Zn(C2H5)2(ads) → Zn(C2H5)(ads) + C2H5(ads) on O-covered Ru(0001), initial O coverage 9.8 atoms nm⁻² (slab cell with a surface area of 1.02 nm²) was studied in optB88-vdW//rev-vdW-DF2 (remark: the same calculation in rev-vdW-DF2 missed its lab check on clean surfaces' barriers; any barrier to entering the layer is left out), where its transition-state energy referenced to the vapour-phase reactant equals -1.27 eV. Within harmonic transition-state theory on r2SCAN+rVV10//rev-vdW-DF2, the reaction I2* → 2 I* on Al-terminated D023-ZrAl3(110) (remark: the same calculation in rev-vdW-DF2 missed its lab check on barriers; no saddle was found on the path) is found to have a log10 k_f(200 °C) in s⁻¹ of 13.0, a log10 k_f(300 °C) in s⁻¹ of 13.1, a log10 k_f(400 °C) in s⁻¹ of 13.1, a 300 °C reverse rate constant per site at unit coverages, log10(k/s⁻¹) of -10.2 and a log10 of the fraction of gas-phase collisions with the surface that lead to reaction at 300 °C of 0.0. Within DD-RSH-CAM, a Re-for-Ge substitution in alpha-GeSe (space group Pnma, orthorhombic) (remark: this charge state isn't settled) is found to have a nearest-neighbour distance d_NN of Re (neighbour: Ge), charge -2 of 2.43 Å and a Δr(Re) from the lattice site, q = -2 of 0.95 Å. Within r2SCAN ΔSCF on r2SCAN+rVV10 geometries, a Cl atom (in ClMoO2; bonded to Mo) of reacted MoO2Cl2 (split into ClMoO2 (on W) and Cl (on W)) on p(2×1)-O/W(110) (0.5 ML, threefold hollow) (adsorbate coverage of 0.88 per nm²) (remark: not checked against measurements; other products may be lower) is found to have a Cl 2p3/2 binding energy shift relative to Cl bonded to Mo in gas-phase MoO2Cl2 (work function of the adsorbate-free surface added) of -3.08 eV, a Cl 2p3/2 BE shift, initial-state part (adsorbate-free surface WF added, reference: Cl bonded to Mo in gas-phase MoO2Cl2) of -0.75 eV and an electronic relaxation part of the work-function-corrected chlorine 2p3/2 XPS shift vs. Cl attached to Mo in MoO2Cl2 vapour (Φ of the adsorbate-free surface added) of -2.33 eV. LaCu2Si2 (lanthanum copper silicide) (space group I4/mmm, tetragonal) ((001)-oriented single crystal, current direction [100], completely diffuse boundary scattering at the surfaces) was studied in r2SCAN + a Boltzmann size-effect model (remark: not checked against measurements; its bulk resistivity comes from a calculation that missed its lab check), where its electrical resistivity as a 5 nm thin film at 295 K equals 23.1 μΩ-cm, its electrical resistivity as a 10 nm thin film at 295 K equals 18.6 μΩ-cm and its electrical resistivity as a 20 nm thin film at 295 K equals 16.0 μΩ-cm. one Mg adatom on Cl/Si(100)-(2×1) with Cl–Si–Si–Cl dimers was studied in r2SCAN+rVV10 (remark: this method missed its lab check on metal adatoms; one such structure, met by chance), where its atomic adsorption energy with respect to the isolated atom, once incorporated into or reconstructing the surface equals -2.355 eV. The 16 O atoms (those within 4 Å of the defect) at an O vacancy with one H 2.6 Å away (charge -1; as H on metal; the missing O was bonded to 2 In and 1 Zn; the metals nearest to the vacant site are In at 1.5 Å, In at 1.9 Å, Zn at 3.3 Å, Zn at 3.4 Å and Zn at 3.5 Å) in underdense amorphous InGaZnO4 of density 5.53 g/cm³ was studied in r2SCAN meta-GGA (remark: not checked against measurements; a learned potential made the glass; the structure isn't a minimum in HSE06; metals trap two of the electrons, and in HSE06 such forms are almost never as stable as charge +1; without the cell's charged background, about 0.2 eV higher per unit of positive charge), where its mean O 1s binding energy shift in the initial-state approximation, relative to the same atoms without the defect equals 0.09 eV. rutile TiO2 with 1 Ga for Ti and 1 Sb for Ti in 16 formula units (lowest arrangement found, stress-free, space group Fmm2) was studied in DD-PBE0 on r2SCAN+rVV10 geometries (remark: not checked against measurements), where its calculated VBM–CBM gap equals 3.04 eV. the gas-phase ligand-exchange reaction Sn(C2H5)Cl + Zn(C2H5)2 → Sn(C2H5)2 + Zn(C2H5)Cl was studied in collision-limit rate theory on r2SCAN-D4//ωB97X-D3(BJ) (remark: not checked against measurements; no saddle was found, and the real rate may be far lower), where its upper bound on log10 k_HPL at 100 °C (k in cm³/molecule/s) equals -10.6, its upper bound on log10 k_HPL at 200 °C (k in cm³/molecule/s) equals -10.5, its upper bound on log10 k_HPL at 300 °C (k in cm³/molecule/s) equals -10.5 and its upper bound on log10 k_HPL at 400 °C (k in cm³/molecule/s) equals -10.4. Within HSE06 at r2SCAN's lattice, the complex formed by a B-for-Mg substitution and a Ti-for-Mg substitution in rock salt MgO (charge -1, Cs symmetry, local vibrational mode: the only one, mainly a stretch of O-B) (remark: its lab check passed, but had no case like this) is found to have a harmonic vibrational wavenumber of 1137 cm-1. The reaction O-H* + O-GaCl2* → (O)2GaCl* + HCl (later ligand exchange; following O-H* + GaCl3 → O-GaCl2* + HCl; the grafted Ga is bonded to one O and two OH of the surface) on hydroxylated β-Ga2O3(010), with 5.8 terminal OH and 5.8 bridging OH per nm² (1.37 nm² cell) was studied in RPBE//r2SCAN+rVV10 (remark: not checked against measurements), where its energy of reaction to the separated products equals 0.99 eV, its energy change of reaction to the separated products at the most favorable site identified equals 0.97 eV, its pre-desorption reaction energy (to adsorbed products) equals 1.10 eV and its energy needed to release the adsorbed product into the gas phase equals -0.11 eV. The band of the bend of CH bonded to two C and Ru (the 2nd highest in wavenumber of 5 such; one mode per cell) at the reacting site before the step O-Ru(C5H5)* + H2O + H2O → O-Ru(OH)* + CpH + H2O (earlier: RuCp2 binds at O-H and loses Cp as CpH) on α-cristobalite SiO2(101) with 4.9 single silanols per nm² (1.6 nm² cell) was studied in rev-vdW-DF2 (remark: such values missed their lab check in r2SCAN+rVV10), where its ω_harm equals 1223 cm-1.